{"formula": "GaN", "case": "Hᵢ–Fe(Ga) complex, charge 0, spin 2, about Cs symmetry, nucleus: Ga with 4 N at 1.92 to 1.96 Å, 3.25 Å from the atom with the most spin, mean of 2 alike", "xc": "r2SCAN on HSE06 geometries", "remark": "the isotropic part lacks core polarization; in a test radical the isotropic part was over 25% off the all-electron value", "isotropic ⁶⁹Ga hyperfine coupling a [MHz]": 18.5, "axial ⁶⁹Ga hyperfine coupling b (A∥ = a + 2b) [MHz]": 1.30}
{"formula": "beta-Ga₂O₃", "case": "Hᵢ–Mg(Ga) complex, charge +1, spin 1/2, on the Ga site with 6 O at a mean 2.00 Å, about C1 symmetry, nucleus: Ga with 4 O at 1.80 to 1.92 Å, 1.92 Å from the atom with the most spin", "xc": "PBEsol on HSE06 geometries", "remark": "the isotropic part lacks core polarization", "isotropic ⁶⁹Ga hyperfine coupling a [MHz]": -59.4, "axial ⁶⁹Ga hyperfine coupling b (A∥ = a + 2b) [MHz]": 1.95}
{"formula": "monoclinic InGaZnO₄", "sg": "P2/m, monoclinic", "case": "V(In)–Al(Zn) complex, Ga and Zn ordered in rows, charge -1, spin 1/2, on the In site with 6 O at a mean 2.19 Å, about Cs symmetry, nucleus: Ga with 5 O at 1.85 to 2.16 Å, 4.63 Å from the atom with the most spin, mean of 2 alike", "xc": "PBEsol on HSE06 geometries", "remark": "the isotropic part lacks core polarization", "isotropic ⁶⁹Ga hyperfine coupling a [MHz]": -10.1, "axial ⁶⁹Ga hyperfine coupling b (A∥ = a + 2b) [MHz]": 0.47}